amorphous Ga-Zn oxide (Ga:Zn = 2:1), Ga atom (bonded to 6 O; to 5 O without the defect; 3.68 Å from the defect) at an O vacancy (charge +2; the missing O was bonded to 2 Ga and 1 Zn; nearest metals Zn at 1.7 Å, Ga at 2.2 Å, Ga at 2.6 Å, Ga at 3.1 Å and Zn at 3.1 Å)
functional: HSE06 on r²SCAN geometries
remark: such values missed their lab check; a learned potential made the glass; includes a lasting rearrangement of the glass
quadrupole coupling C_Q of ⁷¹Ga: 26.7 MHz

a-InGaO (In:Ga = 1:5), Ga atom (bonded to 4 O at 1.85 to 1.91 Å), defect-free, melt-quenched sample 8
functional: LAK on r²SCAN geometries
remark: such values missed their lab check; a learned potential made the glass
quadrupole coupling C_Q of ⁷¹Ga: 20.4 MHz

Ga$_{2}$O$_{3}$ (amorphous), Ga atom (neighbours O at 1.78, 1.80, 1.87 and 1.90 Å; nearest metal Ga at 2.99 Å; 2.41 Å from the defect) at interstitial H (charge +1; as a hydroxyl; nearest metals Ga at 2.4 Å, Ga at 2.4 Å, Ga at 2.8 Å, Ga at 3.0 Å and Ga at 3.3 Å)
functional: HSE06 on r²SCAN geometries
remark: such values missed their lab check; a learned potential made the glass
quadrupole coupling C_Q of ⁷¹Ga: 25.4 MHz
field-gradient asymmetry η: 0.64